DFT results

* α-cristobalite SiO$_{2}$(101) with 4.9 Q³ silanols/nm², O atom (in CH5O3Si; bonded to H and O; accepting an H bond from O, donating an H bond to O) of the adsorbed product of the step O-SiH2Me* + O3 → O-SiHMe(OOOH)* (earlier: SiH3Me binds at O-H and loses H as H2), θ = 0.61 nm⁻²: PBEsol ΔSCF on r2SCAN+rVV10 geometries (remark: not checked against measurements; the product may have lower forms; less sure, as electrons probably drifted into a level that the hole pulls down) O 1s BE shift (reference: O attached to O in O$_{3}$ vapor) -2.38 eV
* HfSi$_{2}$ (Cmcm), C49 structure, axes c < a < b, in shear on (010) along [100], other stresses relaxed: DFT-r2SCAN (remark: not checked against measurements) engineering shear strain γ at the ideal shear strength 21 %